Calculated properties

crystal, symmetry, system, theory, remark, result
NbCoAl5, "P4/mmm, no. 123", "neutral vacant Co site, 28-atom simulation cell", OFR2, -, density of states N(E) averaged over approximately E_F ± 0.4 eV 0.505 states/eV per atom
Y2TeSe, "P63/mmc, no. 194", -, OFR2, -, density of states N(E) averaged over approximately E_F ± 0.4 eV 0.384 states/eV per atom
Ga3Al2N4P, "Cm, no. 8", "substitutional Hg impurity at the Al site (site 1 of 2), substituted fraction x = 1/6", HSE06, doubtful: it includes the strain energy of another functional's geometry, substitution energy 5.1 eV
AlB3N2P2, "Cm, no. 8", "ultrathin sheet, layer number N = 1", GW (G₀W₀@PBEsol), -, absorptance of the freestanding film at 589 nm 0.000 %; absorptance of the freestanding film at 193 nm 15.27 %
La6GeAs3S2, P-1, "neutral Ge interstitial, 36-atom cell, from the pure elements", GGA-PBEsol, -, defect formation energy 1.2 eV
Cs3RbGd4Se8, "R-3m, no. 166", -, HISS, -, cell volume per atom 33 Å^3/atom
MgYCuP2, "P3m1, no. 156", -, HSE06, -, computed band-gap energy 0.9 eV
wolframite-type magnesium molybdate, -, "substitutional Sc impurity at the Mg site, substituted fraction x = 1/4", LDA, doubtful: it includes the strain energy of another functional's geometry, substitution energy -1.9 eV
AgSbS, "Pnma, no. 62", -, PET-MAD-S 1.6 (machine-learned potential), -, cell volume per atom 27 Å^3/atom
ScMn2Al5, "I4/mmm, no. 139", "(100) facet, 5.9 Å thick film", GGA-PBEsol, -, E_surf 1.9 J/m²
Na4BaAs2, "R-3m, no. 166", "neutral vacant As site, 28-atom simulation cell", r2SCAN+D3(BJ), -, net spin magnetisation per cell 1 μ_B; maximum atom-resolved spin moment 0.037 μ_B
L12-ordered Au3Cu, -, "substitutional Be impurity at the Au site, substituted fraction x = 1/24", MACE-MPA-0 (machine-learned potential), -, substitution energy 0.2 eV